{"formula": "ZnTe", "sg": "F-43m", "case": "interstitial Cr", "xc": "DD-RSH-CAM", "remark": "the guest may have taken a host atom's site", "distance between Cr and its nearest neighbor Zn in the -1 charge state [Å]": 2.62}